DFT results

| Crystal | Symmetry | Functional | Remark | Aggregate compressional wave velocity VP [km s⁻¹] | Transverse wave speed cT in a polycrystalline solid [km s⁻¹] | θD^el [K] |
|---|---|---|---|---|---|---|
| IrCoRu2Mo2Si6 | Fmm2, No. 42 | PBEsol | - | 5.889 | 2.323 | 317.9 |
| TaNbTe2 | P-62m | HSE06 | - | 4.820 | 2.690 | 323.0 |
| SnCdNa2SeS3 | P1, No. 1 | PBEsol | - | 3.238 | 1.466 | 163.8 |
| OsSrBaH6 | F-43m, No. 216 | HISS | - | 3.889 | 2.171 | 304.0 |
| In2Al2P2AsSb | P1, No. 1 | PET-OMat-S (machine-learned potential) | - | 4.853 | 2.729 | 304.2 |
| Pb3Sr2BaSeS5 | Cm, No. 8 | PBEsol | - | 3.950 | 2.216 | 242.9 |
| YCuAg3Zn2 | Fmm2 | PBEsol | - | 4.076 | 1.817 | 238.7 |
| AuPtMg2Sb2 | P-4m2, No. 115 | PBEsol | - | 4.080 | 2.163 | 259.2 |
| Fe3YLa2Si6 | C2/m, No. 12 | PBEsol | - | 6.044 | 3.218 | 415.5 |
| Y3AlO | Pm-3m | PET-OMAD-S (machine-learned potential) | - | 5.604 | 3.327 | 400.3 |
| AlPdTiLi | F-43m, No. 216 | PET-MAD-S 1.6+D3(BJ) (machine-learned potential) | - | 6.099 | 3.436 | 470.6 |
| CsPN2 | Fd-3m, No. 227 | PET-OMat-S (machine-learned potential) | - | 7.560 | 4.537 | 617.1 |
| Mg4PbTe2SSe2 | Cm, No. 8 | PBEsol | - | 4.295 | 2.462 | 284.4 |
| CuRu2Sc3 | Cmmm, No. 65 | PBEsol | - | 5.585 | 2.934 | 387.4 |
| NiCo2Nb | P4/mmm, No. 123 | PBEsol | - | 6.661 | 3.710 | 542.2 |
| AlInLi2Se2S2 | C2, No. 5 | PBEsol | - | 4.227 | 2.210 | 260.6 |
| Cu2Lu2Sr2SeS5 | Cm, No. 8 | PBEsol | - | 4.287 | 2.425 | 292.8 |
| half-Heusler IrTiSb | - | PET-OMAD-S+D3(BJ) (machine-learned potential) | - | 4.285 | 1.960 | 249.1 |
| Ag2Y2TeSSe2 | Cm, No. 8 | PBEsol | - | 3.926 | 2.104 | 242.5 |
| Sr3Ba3Se2Te4 | C2, No. 5 | PBEsol | - | 3.559 | 2.038 | 202.5 |
| Cu2ZrY | Fm-3m, No. 225 | HISS | doubtful | 4.497 | 2.306 | 286.0 |
| InAgLaMg | F-43m, No. 216 | PET-OMAD-S (machine-learned potential) | - | 3.022 | 0.904 | 105.8 |
| Be3Zn3TeSe5 | Cm | HSE06 | - | 4.812 | 2.716 | 326.1 |
| Pt4Nb7Ta | I4mm, No. 107 | PBEsol | - | 4.803 | 2.228 | 291.5 |
| Al5AsSb4 | Cm, No. 8 | PBEsol | - | 4.837 | 2.710 | 296.4 |
| CaSrGe | F-43m, No. 216 | PET-OMat-S (machine-learned potential) | - | 4.186 | 2.416 | 245.2 |
| AgCaSb | F-43m, No. 216 | PET-OMat-S (machine-learned potential) | - | 3.778 | 2.032 | 225.9 |
| Zn4Mg2S2Te3Se | C2, No. 5 | PBEsol | - | 4.249 | 2.176 | 247.6 |
| In4Ni | Pm-3m, No. 221 | PET-OMat-S (machine-learned potential) | - | 3.219 | 1.548 | 176.9 |
| Mg2ZnIn | Cmmm | PBEsol | - | 3.979 | 2.041 | 250.6 |
| AgPt6Sb | Fm-3m, No. 225 | PET-OMat-S (machine-learned potential) | - | 3.668 | 1.438 | 191.0 |
| AgZnY6 | I4/mmm, No. 139 | HSE06 | - | 3.853 | 2.128 | 229.6 |